First-principles data

r²SCAN gives Ni2Pt3Ag (space group P-3m1) a closest Ni–Pt contact distance of 2.59 Å and a minimum Ag–Ag interatomic distance of 2.75 Å.
r²SCAN predicts that BaH<sub>2</sub>TeO<sub>2</sub>F<sub>4</sub> (space group Pmn2<sub>1</sub>, no. 31) has a V<sub>zz</sub>(Ba) of -6.80 ×10²¹ V/m², a barium electric field gradient (EFG) asymmetry parameter of 0.76, a modulus of the barium nuclear quadrupole coupling e²Qq/h of 38.8 MHz, a max. NQR freq. (Ba) of 21.2 MHz, a V<sub>zz</sub>(H) of 3.60 ×10²¹ V/m² and a hydrogen electric field gradient (EFG) asymmetry parameter of 0.10.
r²SCAN gives TmPt<sub>2</sub>Si (space group Pnma, no. 62) a volume per atom of 17.0 A^3/atom.
r²SCAN+U+rVV10 predicts that RbIn<sub>2</sub>TiBr<sub>6</sub> (space group P-1, no. 2) has an energy above hull (E<sub>hull</sub>) of 47 meV atom⁻¹ and a ρ<sub>calc</sub> of 4.04 g/cc.
r²SCAN gives LaTiOSe<sub>2</sub> (space group C2/m, no. 12) a bulk-to-shear modulus ratio of 1.94, a longitudinal sound velocity of 5.11 km s⁻¹, a transverse speed of sound of 2.82 km s⁻¹, an average sound speed v<sub>avg</sub> of 3.15 km s⁻¹, a Θ<sub>D</sub> of 346 K and a minimum lattice contribution to the thermal conductivity of 0.82 W m⁻¹ K⁻¹.
r²SCAN+rVV10 gives CdHCl<sub>3</sub> (space group P2<sub>1</sub>/m, no. 11) an electron band mass of 0.44 m_0.
r²SCAN gives Y<sub>2</sub>Au<sub>6</sub>Al<sub>3</sub> (space group R-3c, no. 167) a closest Au–Al contact distance of 2.55 Å and a closest Y–Au contact distance of 3.15 Å.
HSE06 gives ordered Sn<sub>0.75</sub>Ge<sub>0.25</sub>Te (space group P4/mmm, no. 123) a calculated energy gap including spin-orbit interaction of 0.00 eV.